DFT results

orthorhombic Hg4SeS3 (space group Amm2, no. 38) | HSE06 | energy of mixing from HgS and HgSe in the P42/mnm structure: 5.722 meV/atom
orthorhombic Hg4Se3S (space group Amm2, no. 38) | r²SCAN+D3(BJ)-ATM | energy of mixing from HgS and HgSe in the P42/mnm structure: 3.935 meV/atom
orthorhombic Hg2SeS (space group Cmmm, no. 65) | HSE06 | energy of mixing from HgS and HgSe in the P42/mnm structure: 3.953 meV/atom